Computed values

We ran optB88-vdW//rev-vdW-DF2 on the reaction Mo(CH2CHCH2)Cp(CO)2* + H* → MoCp(CO)2* + CH3CHCH2* on Mo(111) (remark: this method puts whole depositions too far uphill) and found that its energy change of the surface reaction, each species adsorbed on its own is -1.26 eV. We ran r2SCAN+rVV10//rev-vdW-DF2 on the reaction Ru(PhEt)(chd)* → Ru(PhEt)* + chd* on Ru(0001) (PhEt: ethylbenzene, chd: 1,3-cyclohexadiene) (remark: this method puts whole depositions too far uphill) and found that its energy change of the surface reaction, each species adsorbed on its own is -2.41 eV.